Simulation summary

## Ca3InTe4Tl [P4/nmm]
DFT (r2SCAN) results
cell volume per atom: 32.4 A^3/atom